Simulation summary

| formula | symmetry | system | functional | remark | result |
|---|---|---|---|---|---|
| O₀.₆₆₆₇Sn₀.₃₃₃₃ glass | - | manganese replacing tin (Mn_Sn), mean over sites, Fermi level at the valence band's top, against δ-Mn and grey Sn | r2SCAN | the same calculation in HSE06 failed its lab check; a learned potential made the glass | formation energy E^f[X^q] at q = 0 -0.23 eV; formation energy E^f[X^q] at q = -1 1.48 eV |
| rhombohedral Ba₂SrOs₃O₁₂ | No. 166 | - | r2SCAN | - | per-atom electron population of the occupied Ba(5p) states 5.9; normalized first moment of the occupied Ba 5p projected density of states about the VBM -12.36 eV; per-atom electron population of the occupied Os(5d) states 5.1; normalized first moment of the occupied Os 5d projected density of states about the VBM -5.40 eV; per-atom electron population of the occupied O(2p) states 4.9; normalized first moment of the occupied O 2p projected density of states about the VBM -4.24 eV |
| Y3Mg3Ir2Ga | P-62m | - | r2SCAN | - | V_zz at the Ir nucleus 13.2 ×10²¹ V/m²; quadrupole asymmetry parameter for iridium 0.00; Ir NQCC (absolute value) 261 MHz; highest NQR transition frequency for Ir 130 MHz |
| Eu3Sc2O7 | Cmc21 | - | r2SCAN | - | mean Bader atomic volume of europium 16.3 Å3; mean Bader atomic volume of scandium 8.2 Å3; mean Bader atomic volume of oxygen 14.0 Å3 |
| monoclinic Y₆Ir₂O | No. 14 | Ir-193 Moessbauer spectrometry | r2SCAN | - | quadrupole splitting (QS) at the Ir site 3.75 mm/s; V_zz at the Ir nucleus 24.0 ×10²¹ V/m²; quadrupole asymmetry parameter for iridium 0.27 |
| KHgMnBr5 | C2/c | - | r2SCAN+U+rVV10 | - | V_zz at the Hg nucleus -19.3 ×10²¹ V/m²; quadrupole asymmetry parameter for mercury 0.40 |
| 1L-Bi₂Te₂Se/1L-SnS | - | - | r2SCAN+rVV10 with HSE06 band edges | unreliable, as it has next to no gap | ΔE_c (Bi₂Te₂Se relative to SnS) -2.039 eV |
| CsAt2 | I4/mmm | - | r2SCAN+rVV10 shifted to the HSE06 gap | - | α_dir(589 nm) 23 per μm |
| rhombohedral Sc₄NiPt₂Zn | No. 166 | - | r2SCAN | - | V_zz at the Pt nucleus 0.57 ×10²¹ V/m²; quadrupole asymmetry parameter for platinum 0.00 |
| tetragonal Sr₂IrIn₈ | No. 123 | - | r2SCAN | - | V_zz at the Ir nucleus -0.59 ×10²¹ V/m²; quadrupole asymmetry parameter for iridium 0.00 |
| monoclinic BaIn(AsO₄)₂ | No. 12 | - | HSE06 | - | calculated band-gap energy 0.19 eV |
| monoclinic Sc₂ZrCo₂ | No. 15 | - | r2SCAN + spin-orbit coupling | - | magnetocrystalline anisotropy constant 0.080 MJ/m³; magnetocrystalline anisotropy (MCA) 0.022 meV per magnetic atom |
| orthorhombic gold diantimonide (AuSb₂) | No. 63 | Au-197 Moessbauer spectrometry | r2SCAN+rVV10 | - | quadrupole splitting (QS) at the Au site 1.37 mm/s; V_zz at the Au nucleus 12.6 ×10²¹ V/m²; quadrupole asymmetry parameter for gold 0.38 |
| Ba5SrTe6 | C2/m | - | HSE06 + spin-orbit coupling | - | Seebeck coefficient S of the undoped material at 900 K -311 μV K⁻¹ |
| spinel zinc gallium oxide | No. 227 | chlorine replacing oxygen (Cl_O), in the growth that favours it most | r2SCAN with HSE06 band edges | further charges may be stable | formation energy with the Fermi level at midgap 0.64 eV |
| tetragonal NbVRh₂ | No. 123 | - | r2SCAN + spin-orbit coupling | - | magnetocrystalline anisotropy constant 0.015 MJ/m³; magnetocrystalline anisotropy (MCA) 0.0055 meV per magnetic atom |
| tetragonal TiFeAs | No. 129 | - | r2SCAN + spin-orbit coupling | - | magnetocrystalline anisotropy constant -1.20 MJ/m³; magnetocrystalline anisotropy (MCA) -0.32 meV per magnetic atom |
| tetragonal Zr₂MnAg | No. 123 | - | r2SCAN + spin-orbit coupling | - | magnetocrystalline anisotropy constant 0.11 MJ/m³; magnetocrystalline anisotropy (MCA) 0.054 meV per magnetic atom; μ₀H_a 0.93 T; magnetic hardness parameter 1.24; theoretical maximum energy product 18 kJ/m³ |
| orthorhombic Ba₄Pd₃Au | No. 25 | - | r2SCAN | - | V_zz at the Au nucleus 20.0 ×10²¹ V/m²; quadrupole asymmetry parameter for gold 0.29; Au NQCC (absolute value) 264 MHz; highest NQR transition frequency for Au 134 MHz |
| orthorhombic Ba₃Ga₂N₄ | No. 52 | free holes | r2SCAN + spin-orbit coupling | - | (PF/τ)_max (600 K) 14 ×10¹⁰ W/(m K² s); (PF/τ)_max (900 K) 16 ×10¹⁰ W/(m K² s) |
| MnAu7 | I4/mmm | - | r2SCAN + spin-orbit coupling | - | orbital moment of Mn for c-axis magnetisation -0.002 μ_B; orbital moment μ_L of Mn for spins parallel to the a axis 0.005 μ_B |
| Heusler Co₂TiAl | No. 225 | - | r2SCAN + spin-orbit coupling | - | orbital moment μ_L of Co for spins parallel to the a axis 0.037 μ_B |
| Bi4Te5S | Cm | holes | r2SCAN + spin-orbit coupling | The undoped crystal's own electrons and holes change the coefficient by 10 μV/K or more up to 10¹⁹ per cm³ at 300 K, up to 10²⁰ at 600 K and up to 10²⁰ at 900 K, and the second set's often at heavier doping and lower temperature too. Those values hang on the gap, and on giving electrons and holes the same relaxation time. r2SCAN usually makes a gap too narrow. HSE06 gives these bands a gap of 0.04 eV | Seebeck coefficient at 600 K and a carrier concentration of 1e+18 cm⁻³ 2 μV K⁻¹; Seebeck coefficient at 600 K and a carrier concentration of 1e+21 cm⁻³ 72 μV K⁻¹ |
| trigonal TiVP₂ | No. 164 | - | r2SCAN + spin-orbit coupling | - | V orbital moment for magnetization along [−0.30 −0.59 1] -0.024 μ_B; V orbital moment for magnetization along [0.50 1 0.14] -0.018 μ_B |